Simulation summary

Compound; Symmetry; System; Theory; Remark; Result
Ta2C; P-3m1; V on Ta's site; optB86b-vdW on r2SCAN geometries; not checked against measurements; solution energy (against bulk V and bulk Ta) 0.50 eV
OsAl; No. 221; Br at a vacancy trap on the Al sublattice, 8 Os and 6 Al around the Br atom, energy to form the vacancy counted, Br2 gas as the Br source, removed Al placed in a pure Al reservoir; r2SCAN+rVV10 on rescaled r2SCAN geometries; not checked against measurements; "solution energy (without zero-point energy) 5.37 eV; solution energy (with zero-point energy from r2SCAN) 5.39 eV"
NbAl3; I4/mmm; Ti on Nb's site, rich limits set by the pure elements or spontaneous vacancies, ignoring other compounds; RPBE on r2SCAN geometries; not checked against measurements; "solution energy (Nb-rich, Ti from bulk Ti) 0.17 eV; solution energy (Al-rich, Ti from bulk Ti) -1.50 eV"
Ta5N6; P63/mcm; Ga on N's site; RPBE on r2SCAN geometries; not checked against measurements; solution energy (against bulk Ga and N2) 4.10 eV
interstitial Ge in amorphous AlN; -; charge state +4, EF at midgap, averaged over the lowest-energy site of each cell; r2SCAN; "not checked against measurements; a learned potential made the glass"; "solution energy (against bulk Ge) 5.22 eV; solution energy (against a free Ge atom) 1.35 eV"
single Ir interstitial in borosilicate glass containing four B per 15 Si atoms; -; charge state +1, EF at midgap, averaged over the lowest-energy site of each cell; r2SCAN+rVV10 on r2SCAN geometries; "not checked against measurements; the glass is a bond-switching model"; "solution energy (against bulk Ir) 5.91 eV; solution energy (against a free Ir atom) -1.66 eV"
cobalt disilicide; No. 225; P at a vacancy trap on the Si sublattice, P coordination: 4 Co + 6 Si, vacancy E_f included, P ref.: PH3 with H2 evolved, Si ref.: pure element; RPBE on rescaled r2SCAN geometries; not checked against measurements; "solution energy (without zero-point energy) 0.25 eV; solution energy (with zero-point energy from r2SCAN) 0.08 eV"
interstitial Mo in amorphous GeSe; -; charge state +2, EF at midgap, averaged over the lowest-energy site of each cell; r2SCAN+rVV10 on r2SCAN geometries; "not checked against measurements; a learned potential made the glass"; "solution energy (against bulk Mo) 0.69 eV; solution energy (against a free Mo atom) -5.30 eV"
divanadium nitride; No. 162; B at a vacancy trap on the N sublattice, the lowest of the inequivalent N sites, B coordinated by 6 V, vacancy formation included, B referenced to α-rhombohedral B, removed N to the pure element; RPBE on rescaled r2SCAN geometries; not checked against measurements; solution energy (without zero-point energy) 1.62 eV
ditungsten carbide; No. 162; Zn_{i}; optB86b-vdW on r2SCAN geometries; not checked against measurements; solution energy (against bulk Zn) 4.02 eV
an extra Ag atom in amorphous La2Si2O7; -; charge +2, Fermi level at mid-gap, mean over cells' lowest sites; r2SCAN; "not checked against measurements; a learned potential made the glass; the glass settled further in some cells"; "solution energy (against bulk Ag) 3.01 eV; solution energy (against a free Ag atom) 0.13 eV"
iridium oxide; No. 136; I_{i}, ground-state interstitial configuration, 3 O + 1 Ir nearest neighbours of I, Ir host atoms displaced from ideal positions, μ_I from I2 gas; PBEsol on rescaled r2SCAN geometries; "not checked against measurements; the small cell strains the interstitial, raising its energy"; "solution energy (without zero-point energy) 8.24 eV; solution energy (with zero-point energy from r2SCAN) 8.27 eV"
trimolybdenum silicide; No. 223; Nb_{Si}, chemical-potential range limited by precipitation of the pure elements or by vacancies forming spontaneously, without other compounds as competing phases; optB86b-vdW on r2SCAN geometries; not checked against measurements; "solution energy (Mo-rich, Nb from bulk Nb) 0.91 eV; solution energy (Si-rich, Nb from bulk Nb) 2.13 eV"
zirconium disilicide; No. 63; Al_{Si}, lowest-energy inequivalent site, rich limits bounded by the elemental phases or spontaneous vacancy formation, competing compounds not considered; r2SCAN; not checked against measurements; "solution energy (Zr-rich, Al from bulk Al) -0.90 eV; solution energy (Si-rich, Al from bulk Al) -0.11 eV"
nickel disilicide; No. 225; Ru_{Ni}; PBEsol on r2SCAN geometries; not checked against measurements; solution energy (against bulk Ru and bulk Ni) -0.41 eV
niobium nitride; No. 187; Zn_{Nb}; RPBE on r2SCAN geometries; not checked against measurements; solution energy (against bulk Zn and bulk Nb) 3.86 eV
interstitial Rh in amorphous La2O3; -; charge state -1, EF at midgap, averaged over the lowest-energy site of each cell; r2SCAN+rVV10 on r2SCAN geometries; "not checked against measurements; a learned potential made the glass; the glass settled further in some cells"; "solution energy (against bulk Rh) 1.91 eV; solution energy (against a free Rh atom) -3.88 eV"
Mo3Al; Pm-3n; Ni on Al's site; RPBE on r2SCAN geometries; not checked against measurements; solution energy (against bulk Ni and bulk Al) 1.09 eV
tungsten disilicide; No. 139; Cl at a vacancy trap on the Si sublattice, Cl coordination: 5 W + 5 Si, vacancy E_f included, Cl ref.: HCl with H2 evolved, Si ref.: pure element; RPBE on rescaled r2SCAN geometries; "not checked against measurements; vacancy energies converge slowly with the cell's size in this crystal"; "solution energy (without zero-point energy) 5.04 eV; solution energy (with zero-point energy from r2SCAN) 5.04 eV"
tantalum carbide; No. 225; Cr_{Ta}, chemical-potential range limited by precipitation of the pure elements or by vacancies forming spontaneously, without other compounds as competing phases; RPBE on r2SCAN geometries; not checked against measurements; "solution energy (Ta-rich, Cr from bulk Cr) 0.72 eV; solution energy (C-rich, Cr from bulk Cr) 0.30 eV"
TiAlN2; No. 141; C at a vacancy trap on the Al sublattice, C with 1 NN N, host N off-site, incl. E_f(V_Al), relative to diamond and pure Al; r2SCAN; "not checked against measurements; a site further from the vacancy may bind it more"; solution energy (without zero-point energy) 5.70 eV
trinickel silicide; No. 221; Cr_{Ni}, chemical-potential range limited by precipitation of the pure elements or by vacancies forming spontaneously, without other compounds as competing phases; optB86b-vdW on r2SCAN geometries; not checked against measurements; "solution energy (Ni-rich, Cr from bulk Cr) 0.94 eV; solution energy (Si-rich, Cr from bulk Cr) 0.34 eV"
hafnium diboride; No. 191; Ni_{B}, chemical-potential range limited by precipitation of the pure elements or by vacancies forming spontaneously, without other compounds as competing phases; PBEsol on r2SCAN geometries; "not checked against measurements; may not be converged with the cell's size"; "solution energy (Hf-rich, Ni from bulk Ni) 0.31 eV; solution energy (B-rich, Ni from bulk Ni) 1.92 eV"
tungsten carbide; No. 187; substitutional vanadium impurity at the W site; r2SCAN; not checked against measurements; solution energy (against bulk V and bulk W) 0.07 eV
VN; P-6m2; Y on V's site; RPBE on r2SCAN geometries; "not checked against measurements; a structure wasn't relaxed in its final electronic state"; solution energy (against bulk Y and bulk V) 3.52 eV
interstitial Re in amorphous Ru37Ta37N26; -; geometry-optimized from the largest cavities, site average; RPBE on r2SCAN geometries; "not checked against measurements; a learned potential made the glass"; solution energy (against bulk Re) 1.61 eV
molybdenum mononitride; No. 62; B at a vacancy trap on the N sublattice, B uptake from B2H6 with H2 evolution, at a site bordered by 6 Mo, counting the cost of creating the vacancy by moving one N to its elemental phase; RPBE on rescaled r2SCAN geometries; "not checked against measurements; the defect's cell may have distorted, which slightly raises its energy"; "solution energy (without zero-point energy) 0.70 eV; solution energy (with zero-point energy from r2SCAN) 0.40 eV"
one additional Ag atom in an sp²-bonded amorphous BN network; -; charge state -1, EF at midgap, averaged over the lowest-energy site of each cell; DD-PBE0 on r2SCAN geometries; "not checked against measurements; the glass is a bond-switching model; the guest binds to a flaw of the glass in some cells; the glass settled further in some cells"; solution energy (against a free Ag atom) -0.18 eV
a-SiOₓ (x = 1.75, Si40O70 model); -; one triplet O2 molecule, lowest-energy site in one cell, centered 3.11 Å from the nearest atom of the pristine glass, shortest O–O contact 3.08 Å; r2SCAN on r2SCAN+rVV10 geometries; "not checked against measurements; the glass is a bond-switching model; the search can miss sites where the gas takes an electron or reacts"; solution energy (from the free gas, negative if bound) -0.10 eV
interstitial Rh in amorphous TiO2; -; charge state +1, EF at midgap, averaged over the lowest-energy site of each cell; r2SCAN; "not checked against measurements; a learned potential made the glass"; "solution energy (against bulk Rh) 0.47 eV; solution energy (against a free Rh atom) -4.93 eV"
vanadium aluminum carbide; No. 194; Mn_{V}; RPBE on r2SCAN geometries; not checked against measurements; solution energy (against bulk Mn and bulk V) 0.93 eV
WN; Pm-3m; In on W's site, rich limits set by the pure elements or spontaneous vacancies, ignoring other compounds; PBEsol on r2SCAN geometries; not checked against measurements; "solution energy (W-rich, In from bulk In) 3.98 eV; solution energy (N-rich, In from bulk In) 2.88 eV"